Crystal	Space group	Method	Hole effective mass along the a axis [m_0]	Effective mass of holes in the c direction [m_0]	Hole effective mass along the b axis [m_0]
CaTmCuSe₂S	Cmcm	DFT-r2SCAN	0.74	1.1	1.3